DFT results

LaRhAs (space group I41md) | DFT (PBEsol) (remark: without LO-TO splitting) | highest phonon wavenumber at q = 0 (without LO–TO splitting): 255 cm^-1
Mg4LaCd (space group P4/mmm) | DFT (PBEsol) (remark: without LO-TO splitting) | highest phonon wavenumber at q = 0 (without LO–TO splitting): 230 cm^-1
Ir₂SmGe₂ (space group I4/mmm, #139) | MACE-MPA-0 (machine-learned potential) (remark: without LO-TO splitting) | highest phonon wavenumber at q = 0 (without LO–TO splitting): 249 cm^-1
ZnCd₃Se₄ (space group R3m, #160), in the Cd₃ZnS₄ lattice | DFT (PBEsol) (remark: without LO-TO splitting) | highest phonon wavenumber at q = 0 (without LO–TO splitting): 263 cm^-1
BiZnBaH (space group P3m1, #156) | MACE-MPA-0 (machine-learned potential) (remark: without LO-TO splitting) | highest phonon wavenumber at q = 0 (without LO–TO splitting): 1158 cm^-1
SnTi₂ (space group I4/mmm, #139), strained +1.2% in shear between [001] and [100] | r2SCAN meta-GGA (remark: without LO-TO splitting) | highest phonon wavenumber at q = 0 (without LO–TO splitting): 268 cm^-1
AgCoBa₂C (space group P4/mmm, #123) | MACE-MPA-0 (machine-learned potential) (remark: without LO-TO splitting) | highest phonon wavenumber at q = 0 (without LO–TO splitting): 643 cm^-1
Zr₃S₂Se₄ (space group P-3m1, #164), in the Pt₃S₂Se₄ lattice | r2SCAN+D3(BJ) (remark: without LO-TO splitting) | highest phonon wavenumber at q = 0 (without LO–TO splitting): 350 cm^-1